{"compound": "orthorhombic CoMn", "space_group": "Pmma", "system": "-0.5% (001) biaxial strain", "method": "HSE06 hybrid DFT", "remark": "without LO-TO splitting", "ω_max(Γ) [cm^-1]": 332}
{"compound": "tetragonal MoNbTa", "space_group": "I4/mmm", "method": "vdW-DF2", "density of states N(E) averaged over approximately E_F ± 0.4 eV [states/eV per atom]": 0.947}